compound, space group, system, theory, remark, result
perovskite CaTiO3 with 1 Y for Ca and 1 Al for Ti in 8 formula units, -, "one quasi-random cell, stress-free", r2SCAN+rVV10, not checked against measurements, energy relative to 0.875 perovskite CaTiO3 + 0.125 perovskite YAlO3 24.7 meV per formula unit
gas-phase reaction [InI3]2 → 2 InI3, -, -, a collision-limit estimate on ωB97M-V//PBE0-D3(BJ), not checked against measurements, log10 of an upper bound on the high-pressure rate constant in s⁻¹ (200 °C) 7.9; log10 of an upper bound on the high-pressure rate constant in s⁻¹ (300 °C) 9.8; log10 of an upper bound on the high-pressure rate constant in s⁻¹ (400 °C) 11.2
gas-phase dissociative electron attachment e⁻ + n-C4H10 → nPr + CH3⁻, -, parent molecule: butane, r2SCAN-D4//ωB97X-D3(BJ), not checked against measurements, thermochemical threshold energy at 0 K 3.51 eV
"gallium-doped Hf0.5Zr0.5O2, monoclinic P21/c polymorph, 6.25% cation-site substitution, 1.56% of O sites vacant as compensation", -, "clamped to the polar phase's (111) plane at -2% biaxial strain, in its own lowest orientation, one quasi-random Hf15Zr15Ga2O63 cell", r2SCAN+rVV10, not checked against measurements; the monoclinic phase is strongly distorted, shortest edge of the pseudocubic cell 5.032 Å; middle edge of the pseudocubic cell 5.150 Å; longest edge of the pseudocubic cell 5.319 Å
isolated Zr atom on substrate-free 1T-HfS2 single layer with a cross-layer S vacancy pair on nearest-neighbour top and bottom sites, -, "where it lands, in a periodic sheet of 46 atoms", HSE06+rVV10 on r2SCAN+rVV10 geometries, -, highest filled level relative to the vacuum (on the atom's side) -5.60 eV; lowest empty level relative to the vacuum (on the atom's side) -4.75 eV
oxidative addition Co(CO)2(NO)(g) + HCl(g) → CoHCl(CO)2(NO)(g), -, -, ωB97M-V//ωB97X-D3(BJ), spin-contaminated, Eckart tunneling factor at the highest transition state (100 °C) 1.4; Eckart tunneling factor at the highest transition state (200 °C) 1.3; Eckart tunneling factor at the highest transition state (300 °C) 1.2; Eckart tunneling factor at the highest transition state (400 °C) 1.1
Al_5/4H-SiC(0001) with each topmost Si atom capped by one H, -, unreacted with the surface, PBEsol, "the same calculation in r2SCAN+rVV10 missed its lab check; a larger cell may hold a lower, longer shape; rests on an intact structure that is metastable against reacting with the surface", energy of the heaped or upright form less the flat-lying form -0.26 eV
Mo(CH2CHCHCH2)3/O2 thermal ALD process for Mo on Mo(110), -, "doses: 10 Pa for 2 s then 100 Pa for 10 s, with 5 s purges", a mean-field microkinetic model on optB88-vdW//rev-vdW-DF2 (worse than guessing on published processes), "this model missed its lab check; depends on steps whose barriers are unknown; the precursor already loosens a ligand as it lands; the model has no sink for the precursor's carbon, so any that stays limits growth; saturation is unsure, as dense layers rebuild the surface; no growth of Mo, with solid MoO2 favoured; that may be false, as this functional puts deposition too far uphill", net Mo growth per cycle (100 °C) 0.00 atoms/nm²; net Mo growth per cycle (200 °C) 0.00 atoms/nm²; net Mo growth per cycle (300 °C) 0.00 atoms/nm²
Cu2O, Pn-3m, "interstitial Na, in the lowest form on its migration path", HSE06, not checked against measurements, "relaxation volume (charge +1, Fermi level at the valence band top) 3.4 Å³; relaxation volume (charge +1, Fermi level at the conduction band bottom) 7.2 Å³"
amorphous In2O3, -, "O atom (bonded to 3 In; to 4 In without the defect; 2.76 Å from the defect) at an O vacancy holding one H (charge +1; as H on metal; the missing O was bonded to 4 In; nearest metals In at 1.9 Å, In at 2.2 Å, In at 2.3 Å, In at 2.5 Å and In at 3.7 Å)", r2SCAN, "such values missed their lab check; a learned potential made the glass; the sign means little, as η is near 1", quadrupole coupling C_Q of ¹⁷O -3.71 MHz; field-gradient asymmetry η 1
gaseous Rh(OH), -, name: hydroxorhodium, ωB97X-D3(BJ), -, harmonic wavenumber (mode 1 of 3 in ascending order) 571 cm-1; harmonic wavenumber (mode 2 of 3 in ascending order) 759 cm-1; harmonic wavenumber (mode 3 of 3 in ascending order) 3853 cm-1
gas-phase reaction SiCl3(iPr-amd) → SiCl3 + iPr-amd, -, "iPr-amd: N,N'-diisopropylacetamidinato", a collision-limit estimate on ωB97M(2)//PBE0-D3(BJ), not checked against measurements, log10 of an upper bound on the high-pressure rate constant in s⁻¹ (200 °C) -25.8; log10 of an upper bound on the high-pressure rate constant in s⁻¹ (300 °C) -17.6; log10 of an upper bound on the high-pressure rate constant in s⁻¹ (400 °C) -11.9
gallium nitride, -, "V_Ga, net spin 1 μB at charge -2 and 0 μB at charge -3", HSE06, -, mass-weighted displacement ΔQ between the charge states (-2/-3) 1.63 amu^½ Å; largest displacement of an atom between the charge states (-2/-3) 0.10 Å
"CH3CH adsorbed at the Ni-terminated (100) face of δ-Ni2Si, with axes b < a < c", -, -, optB88-vdW//rev-vdW-DF2, the same calculation in rev-vdW-DF2 missed its lab check, formation energy (against CH4(g) and H2(g)) 1.49 eV
C on Se's site in free-standing monolayer 1T-ZrSe2, -, -, HSE06, "such sites, shapes and spins missed their lab check", "net spin moment (charge +2) 0.0 μB; distance from the C atom to its nearest neighbour, Se (charge +2) 2.05 Å; Bader charge of the C atom (charge +2) -1.18 e; net spin moment (charge +1) 1 μB; distance from the C atom to its nearest neighbour, Se (charge +1) 1.96 Å; Bader charge of the C atom (charge +1) -1.24 e"
amorphous phase of InGaZnO4 (270 K/ps quench), -, "O atom (bonded to 2 In and 2 Zn at 1.94 to 2.20 Å), defect-free, quenched sample 4", r2SCAN, "such values missed their lab check; a learned potential made the glass; the sign means little, as η is near 1", quadrupole coupling C_Q of ¹⁷O -2.61 MHz; field-gradient asymmetry η 0.97
gas-phase dissociative ionization e⁻ + nBuNH2 → nBu + NH2⁺ + 2 e⁻, -, parent molecule: butylamine, PBE0-D3(BJ)//ωB97X-D3(BJ), -, thermochemical threshold energy at 0 K 14.60 eV
amorphous In-Ga mixed oxide with a molar In-to-Ga ratio of 1:5, -, "Ga atom (bonded to 5 O; to 6 O without the defect; 2.28 Å from the defect) at an O vacancy holding one H (charge +1; as H on metal; the missing O was bonded to 3 Ga; nearest metals Ga at 1.8 Å, Ga at 2.2 Å, Ga at 2.3 Å, Ga at 2.8 Å and Ga at 3.4 Å)", LAK on r2SCAN geometries, such values missed their lab check; a learned potential made the glass, quadrupole coupling C_Q of ⁷¹Ga -20.8 MHz
gas-phase abstraction Rh(EtCp)(chd) + H → Rh(cyclo[C(CHCH3)CHCHCHCH])(chd) + H2, -, "chd: 1,3-cyclohexadiene", transition-state theory with Eckart tunneling on r2SCAN-D4//ωB97X-D3(BJ), not checked against measurements, "log10 of the rate constant in cm³ molecule⁻¹ s⁻¹ (100 °C, high-pressure limit) -8.9; log10 of the rate constant in cm³ molecule⁻¹ s⁻¹ (200 °C, high-pressure limit) -9.1; log10 of the rate constant in cm³ molecule⁻¹ s⁻¹ (300 °C, high-pressure limit) -9.2; log10 of the rate constant in cm³ molecule⁻¹ s⁻¹ (400 °C, high-pressure limit) -9.3"
reorganized amorphous SiO2 surface with OH termination after HF adsorption to a coverage of 4.1 nm⁻², -, "removal of one surface atom as SiF4(g), 1.45 nm² cell", r2SCAN+rVV10, "not checked against measurements; a rebuilt layer, which a real surface needn't reach; an upper bound; one patch of a glass that a learned potential made", "removal energy (at the easiest site found, with any ligands taken from the surface) 4.47 eV"
sublimation Sn3(Me)6S3(s) → Sn3(Me)6S3(g), -, "molecular crystal, space group P43212, 4 formula units per primitive cell", r2SCAN+rVV10//rev-vdW-DF2, the same calculation in rev-vdW-DF2 missed its lab check on differences between like compounds, static sublimation energy (no vibrations) 122.7 kJ/mol; sublimation enthalpy at 298 K (estimated as the static energy minus 2RT) 117.7 kJ/mol
SiOCH3 on the Si-terminated (10-12) surface of NbSi2, -, -, optB88-vdW//rev-vdW-DF2, the same calculation in rev-vdW-DF2 missed its lab check, "formation energy (against CH4(g), H2O(g), SiH4(g) and H2(g)) -0.42 eV"
beta-silicon nitride, -, "Ge_N, on the N site with 3 Si neighbours at a mean 1.74 Å, net spin 1 μB at charge -2 and 0 μB at charge -3", DD-r2SCAN, it has rearranged away from the named sites; one charge is never the lowest (negative U), transition level above valence band (-2/-3) 5.83 eV; transition level below conduction band (-2/-3) 1.12 eV
OOH on Cu(111), -, -, RPBE//rev-vdW-DF2, the same calculation in rev-vdW-DF2 missed its lab check, formation energy (against H2O(g) and H2(g)) 3.88 eV